{"formula": "SrMoSe3", "sg": "Pm-3m", "xc": "AM05", "volume [Å^3/atom]": 24.4}
{"formula": "TaNiGa", "sg": "Cmcm", "xc": "PBEsol", "DOS near E_F (about ±0.2 eV) [states/eV per atom]": 0.430, "relative energy vs. the F-43m polymorph [meV/atom]": 40.28}